crystal  space group  case  theory  remark  γ_surf [J m-2]
Cu4Pd  P4_2/m  (121) surface  r²SCAN  -  1.7
Ag4Pd6MgLi4Si16  F-43m  (711) surface  r²SCAN  -  1.1
W4ZrHf  F-43m  (110) surface  r²SCAN  -  3.3
low-temperature Ru2Ge3  -  (120) surface  r²SCAN  perhaps lowered by a distortion  1.9
SrSeO4 (strontium selenate)  Pbcn  (001) surface  r²SCAN  -  0.1
Hf2Se (dihafnium selenide)  P6_3/mmc  (0001) surface  r²SCAN  -  1.3
SnIrLa3  Pnma  (201) surface  r²SCAN  -  0.8
Pd3Pt2  I4/mmm  (105) surface  PBEsol  -  1.8